At the PBEsol level, NaAuSrSe₂ (sodium gold strontium selenide) (P2/c, #13) shows a cell volume per atom of 27 Å³/atom.

According to PBEsol, Mo₂VSiC₄ (P3m1, #156) (remark: without LO-TO splitting) has an ω_max(Γ) of 817 cm^-1.